Computed values

Sn2CO (R-3m) by PBE -> DOS within ~0.2 eV of E$_{F}$ 0.417 states/eV per atom, average Fermi velocity 5.988 10⁵ m/s
HfMo$_{4}$CN$_{4}$ (Imm2, no. 44) by optB88-vdW (remark: doubtful: it includes the strain energy of another functional's geometry) -> formation energy per atom -0.61 eV per atom
Cs$_{2}$TiWBr$_{6}$ (P$\bar{3}$m1, no. 164), at the lattice parameters of Cs$_{2}$TiWI$_{6}$ by PBE -> nearest-neighbor distance averaged over all atoms 2.942 Å, mean Br-site bond distance (CN = 2) 2.701 Å
GeSi2O6 (C2), -1.5% uniaxial strain along [001] by PBE (remark: doubtful) -> harmonic mean of the directional hole effective masses 3.323 m_0
NbMo (Cmmm), at 4 GPa by PBEsol (remark: without LO-TO splitting) -> highest-frequency Γ mode without LO–TO splitting 262 cm⁻¹
Sb$_{4}$SeTe$_{5}$, sheet, biaxially strained in plane by +1% by PBE -> nearest-neighbor distance averaged over all atoms 3.034 Å, thickness between the outermost atoms 7.332 Å, shortest Se–neighbor distance in the first coordination shell 3.067 Å, maximum first-shell bond length around selenium 3.123 Å
Ge$_{4}$S$_{2}$SeTe, sheet by PBE -> harmonic mean of the directional hole effective masses 0.397 m_0
FeCoPtNi (Pmmm, no. 47), (001) plane strained biaxially by +2%, remaining dimensions unchanged by PET-OMat-S (machine-learned potential) -> E$_{strained}$ − E$_{unstrained}$ 12.52 meV atom⁻¹, ⟨σ$_{∥}$⟩ (tension positive) 7.688 GPa
CsCl-type TiFe by LDA (VWN) -> average Fermi velocity 3.889 10⁵ m/s
RhCuAl (Fmmm, no. 69) by LDA (remark: doubtful) -> DOS within ~0.2 eV of E$_{F}$ 0.616 states/eV per atom
BaSrRu$_{2}$O$_{6}$ (Amm2, no. 38), (100) plane strained biaxially by +1.5% by revPBE -> DOS within ~0.2 eV of E$_{F}$ 0.568 states/eV per atom, spin polarisation near the Fermi level -6.09 %, largest single-site spin moment (m$_{max}$) 0.437 μ_B
ZnFeSe$_{2}$ (P$\bar{4}$m2, no. 115) by r2SCAN+rVV10 (remark: not the ground state) -> DOS within ~0.2 eV of E$_{F}$ 0.370 states/eV per atom, average Fermi velocity 2.349 10⁵ m/s, spin polarisation near the Fermi level -99.92 %, largest single-site spin moment (m$_{max}$) 3.418 μ_B